Calculated properties

Mg3IrCu (Cmcm) by r2SCAN meta-GGA -> unscreened plasma energy of free electrons 5.39 eV, least unscreened plasma energy over polarisations 4.75 eV, lowest plasmon 14.17 eV, plasmonic quality −ε1/ε2 at 633 nm 0.73, sunlight absorbed by an opaque piece 31 %, daylight through a 10 nm film 33 %
Y5Co2Ir (I4/mcm) by r2SCAN meta-GGA -> volume 22.9 Å³ per atom
La3Bi2Se (P-3m1) by r²SCAN+rVV10 -> permittivity at 633 nm (ε1) 9.6, permittivity at 633 nm (ε2) 9.3
Mg2Au2Zn (P4/mbm) by r2SCAN meta-GGA -> volume 18.3 Å³ per atom